First-principles data

At the r²SCAN+rVV10 level, a single Mo adatom on Cu(110) (remark: the adatom is metastable, as it's lower once it enters or rearranges the surface; functionals disagree on its spin) shows an energy change on exchange with a surface atom of -0.372 eV.

At the PBEsol level, an isolated Mo adatom on Ta(110) with 25% Ni in the top layer (remark: the added element's arrangement is assumed) shows an energy change on exchange with a surface atom of -0.890 eV.

At the r²SCAN+rVV10 level, a single Al adatom on Al(111) with In in a quarter of its top layer (remark: the added element's arrangement is assumed) shows an energy change on exchange with a surface atom of -0.551 eV.

At the RPBE level, a single Cu adatom on Co(0001) with Sb in a quarter of its top layer (remark: the added element's arrangement is assumed) shows an energy change on exchange with a surface atom of -0.426 eV.

At the r²SCAN+rVV10 level, a single W adatom on one layer of pseudomorphic Pt on Ru(0001) (remark: the added element's arrangement is assumed) shows an energy change on exchange with a surface atom of -2.779 eV.

At the r²SCAN+rVV10 level, an isolated Cu adatom on W(110) with 25% Ag in the top layer (remark: the added element's arrangement is assumed) shows an energy change on exchange with a surface atom of -0.526 eV.

At the r²SCAN+rVV10 level, a molybdenum adatom on platinum (100) (remark: the adatom is metastable, as it's lower once it enters or rearranges the surface) shows an energy change on exchange with a surface atom of -0.542 eV.

According to PBEsol, a rhodium adatom on iridium (110) has an energy change on exchange with a surface atom of 0.309 eV.

At the r²SCAN+rVV10 level, Mo adatom (single) on Mo(110), top layer Mo_3Ga in composition (remark: the added element's arrangement is assumed) shows an energy change on exchange with a surface atom of -0.983 eV.

At the PBEsol level, a single Mo adatom on two layers of pseudomorphic Cu on Rh(111) (remark: the adatom is metastable, as it's lower once it enters or rearranges the surface; functionals disagree on its spin; the added element's arrangement is assumed) shows an energy change on exchange with a surface atom of -1.456 eV.